Mg2TeSe (P4/mmm) by r2SCAN -> energy above hull 99 meV/atom, cohesive energy 3.22 eV/atom, density 4.50 g/cm³, formation energy with spin-orbit coupling -1.163 eV/atom
Cs₂O₁₂Pu₃Sr (P1̄) by r2SCAN+U -> volume 17.4 Å³/atom
InMgY (P6̄2m) by r2SCAN -> interband ε2 (0.5 eV) 19, interband ε2 (0.75 eV) 33, interband ε2 (1 eV) 42, interband ε2 (1.25 eV) 36, interband ε2 (1.5 eV) 37, interband ε2 (2 eV) 24
AgPt₂Y₂ (P4/mbm) by r2SCAN -> interband ε2 (0.5 eV) 61, interband ε2 (0.75 eV) 63, interband ε2 (1 eV) 44, interband ε2 (1.25 eV) 25, interband ε2 (1.5 eV) 17, interband ε2 (2 eV) 9.5
AlCuGe (F4̄3m) by r2SCAN -> shear modulus 41.6 GPa, Young's modulus 110 GPa, Poisson ratio 0.32, density 5.71 g/cm³, hydrostatic bulk modulus 102 GPa, universal anisotropy index 0.91
AcIO₄ (P2₁/c) by r2SCAN -> electrons per atom (filled shells, O 2p) 4.8, band centre from the valence band top (filled shells, O 2p) -2.54 eV
Sr2Pt4Ga3Sn (P-4m2) by r2SCAN -> elastic constant (C11) 143 GPa, elastic constant (C12) 66.9 GPa, elastic constant (C13) 94.6 GPa, elastic constant (C33) 141 GPa, elastic constant (C44) 31.0 GPa, elastic constant (C66) 3.5 GPa
Ca₂GeZn (P2₁/m) by r2SCAN -> colour CIELAB (L*) 79, colour CIELAB (a*) 1, colour CIELAB (b*) 5, colour CIELAB (C*) 5
SeSnTe (Pnma) by r2SCAN+rVV10 -> states at the Fermi level per eV per atom of its element (Sn 5s) 0.025, states at the Fermi level per eV per atom of its element (Sn 5p) 0.058, states at the Fermi level per eV per atom of its element (Te 5s) 0.003, states at the Fermi level per eV per atom of its element (Te 5p) 0.22, states at the Fermi level per eV per atom of its element (Se 4p) 0.049
BiCuS (P1) by r2SCAN -> elastic constant (C45) -0.3 GPa, elastic constant (C46) -0.1 GPa, elastic constant (C56) 4.1 GPa
AuRhSe4 (C2/m) by r2SCAN -> formation energy -0.25 eV/atom
MnFe2Ru (I4/mmm) by r2SCAN -> absorption of a small sphere in water (400 to 700 nm) 8.1 μm²/μm³, absorption of a small sphere in water (700 to 1350 nm) 4.3 μm²/μm³
F₆NbTl (Fm3̄m) by r2SCAN shifted to the HSE06 gap -> onset of direct absorption at 10 per μm 7.59 eV, direct absorption at 589 nm 0.00 per μm, efficiency of an ideal solar cell 0.5 μm thick by direct absorption 0.0 %
Ca₃Pd₄Zn₄ (Immm) by r2SCAN -> formation energy -0.57 eV/atom
Ca₂Cu₆La (P6/mmm) by r2SCAN -> states at the Fermi level per eV per atom of its element (Ca 3d) 0.41, states at the Fermi level per eV per atom of its element (La 5d) 1.31, states at the Fermi level per eV per atom of its element (La 4f) 0.13, states at the Fermi level per eV per atom of its element (Cu 3d) 0.088
Br₄HgInRb (C2/m) by r2SCAN+rVV10 -> energy above hull 82 meV/atom, cohesive energy 2.54 eV/atom, density 4.58 g/cm³, formation energy with spin-orbit coupling -1.077 eV/atom
Y5Sc4Pt4 (I4/m) by r2SCAN (remark: metallic, and in good metals electrons carry most of the heat) -> bulk over shear modulus 3.96, longitudinal sound speed 3.82 km/s, transverse sound speed 1.66 km/s, mean sound speed 1.88 km/s, Debye temperature 196 K, minimum lattice thermal conductivity 0.49 W/(m K)
C₁₀H₁₁N₃O₂ (P1̄) by r2SCAN+rVV10 shifted to the HSE06 gap -> refractive index at 589 nm (at 39° from a) 1.53, refractive index at 589 nm (at 27° from b) 2.19, refractive index at 589 nm (at 17° from c) 3.54
As₃Rb₂ (Fmmm) by r2SCAN+rVV10 -> electron mass (along c) 0.46 m_e, electron mass (along a) 1.0 m_e, electron mass (along b) 1.3 m_e
Al₃Cu₂Y₂ (C2/m) by r2SCAN -> interband ε2 (0.5 eV) 51, interband ε2 (0.75 eV) 48, interband ε2 (1 eV) 40, interband ε2 (1.25 eV) 38, interband ε2 (1.5 eV) 26, interband ε2 (2 eV) 20
Cs₄Np₃O₁₂Rb (Immm) by r2SCAN -> energy above hull 19 meV/atom, cohesive energy 5.20 eV/atom, density 6.82 g/cm³, formation energy with spin-orbit coupling -2.695 eV/atom
Li6MnFe(CO3)2(PO4)2 (Pm) by r2SCAN+U -> electrons per atom (filled shells, P 3p) 1.1, band centre from the valence band top (filled shells, P 3p) -6.78 eV, electrons per atom (filled shells, O 2p) 5.0, band centre from the valence band top (filled shells, O 2p) -4.48 eV
BeCdSe₂ (Pmc2₁) by r2SCAN -> electrons per atom (filled shells, Cd 4d) 10, band centre from the valence band top (filled shells, Cd 4d) -8.18 eV, electrons per atom (filled shells, Se 4p) 4.8, band centre from the valence band top (filled shells, Se 4p) -2.58 eV
Mg₂N₄NbTa (P2/m) by r2SCAN -> plasma frequency 5.09 eV, rms Fermi velocity 6.10 ×10⁵ m/s, resistivity times mean free path 12.2 ×10⁻¹⁶ Ω m², lowest plasma frequency 2.60 eV, highest plasma frequency 6.05 eV, resistivity times mean free path along best axis 8.83 ×10⁻¹⁶ Ω m²